When Zr on Zn's site in wurtzite ZnO (P63mc) (charge +2, no free-carrier scattering, averaged over directions) is calculated with HSE06 (partly with r2SCAN force constants) + T-matrix and Boltzmann transport (remark: the same calculation in r2SCAN missed its lab check on dopants that give free carriers; the defect's scattering is probably a little low; the change in the bonds probably reaches beyond the atoms calculated), the critical defect concentration for a 10% drop in κL at room temperature is 9.7e+18 cm⁻³ and the critical defect concentration for a 50% drop in κL at room temperature is 2.1e+20 cm⁻³.

We ran ωB97M-V//r2SCAN+rVV10 on tetrakis(ethylmethylamido)hafnium adsorbed on Si(100)-(2×1), with one H on each dimer atom (1.18 nm² cell) (remark: not checked against measurements) and found that its E_ads of the molecule (negative = bound) is -1.00 eV.

We ran DFT-r2SCAN on La-doped wurtzite GaN with La on 33.3% of cation sites ((0001)-oriented film at +3% biaxial strain, single Ga₃₂La₁₆N₄₈ special quasirandom structure, monodomain) (remark: not checked against measurements) and found that its piezoelectric coefficient e33 is 1.10 C/m2, its piezoelectric coefficient e31 is -0.57 C/m2, its piezoelectric coefficient e15 is -0.56 C/m2 and its effective piezoelectric stress coefficient e31,f of a clamped film is -1.12 C/m2.

When the gas-phase dissociation Zn(iBu) → Zn + iBu is calculated with r2SCAN-D4//ωB97X-D3(BJ) (remark: not checked against measurements), the D_0 is 0.58 eV.

We ran r2SCAN-D4//ωB97X-D3(BJ) on the gas-phase dissociation HfCl3(SMe) → HfCl2(SMe) + Cl (remark: not checked against measurements) and found that its D_0 is 5.32 eV.

When the gas-phase dissociative ionization e⁻ + PhCF3 → C7H5F2⁺ (SMILES F[C](F)c1ccccc1) + F + 2 e⁻ (parent molecule: trifluoromethylbenzene) is calculated with B2GP-PLYP-D3(BJ)//ωB97X-D3(BJ) (remark: this method's mean absolute error is over its lab check's limit), the thermochemical threshold Eth(0 K) is 11.85 eV.

We ran RPBE//rev-vdW-DF2 on O₂* → 2 O* on EtCp-precovered Ru(0001) (1.9 EtCp/nm²) (surface cell area 1.59 nm²) (remark: an adsorbed state may be short-lived; no saddle, as the path falls straight to the products) and found that its peak energy of the proposed reaction pathway with respect to the adsorbed reactant is 0.34 eV.

When the complex formed by C at the O position and Si at the Al position in corundum (Al₂O₃) (C1-symmetric defect with net charge -1) is calculated with PBEsol at r2SCAN's lattice, the C–Si bond length at the defect is 1.729 angstrom.

We ran RPBE on Mg substituting for Cu at the (211) twin boundary in θ-CuAl2 (one solute atom per 0.74 nm²) (remark: not checked against measurements; a lower, rearranged form isn't counted) and found that its Rice-Wang embrittlement energy per solute atom, signed negative for embrittlers and positive for cohesion enhancers, solute at its lowest-energy site on either fracture surface is -0.62 eV.

When interstitial H in amorphous In-Ga oxide (In:Ga = 1:5) (180-atom sample no. 1) is calculated with DFT-r2SCAN (remark: a learned potential made the glass; the activation energy is too high, to judge by measurements), the minimax barrier for long-range diffusion starting at the lowest-energy site, charge state +1 is 1.44 eV.

We ran B2GP-PLYP-D3(BJ)//ωB97X-D3(BJ) on the electron-induced cleavage of a free AgCl(C₂H₄) molecule into neutral AgCl, the C₂H₄⁺ fragment ion and 2 outgoing electrons (remark: not checked against measurements) and found that its thermochemical threshold Eth(0 K) is 11.47 eV.

We ran RPBE//r2SCAN+rVV10 on initially bare TiN(100) after replacing 8.4 N per nm² with O (0.71 nm² surface cell) and found that its Φ is 2.19 eV and its change in work function from the unmodified surface is -0.44 eV.